compound; space group; system; method; remark; result
tetragonal Hf2Si; I4/mcm, no. 140; -2% uniaxial strain along [110]; r2SCAN+SOC; -; "density of states within about 0.2 eV of the Fermi energy 0.366 states/eV per atom; E_strained − E_unstrained 5.840 meV/atom; uniaxial stress (+ tensile, − compressive) -5.081 GPa"
Ba2IrZnO6; Fm-3m; -1% biaxial strain in the (001) plane; PBEsol+SOC; not the ground state; "density of states within about 0.2 eV of the Fermi energy 0.524 states/eV per atom; largest local magnetic moment (spin contribution) 0.746 μ_B; maximum on-site orbital magnetic moment (absolute value) 0.070 μ_B"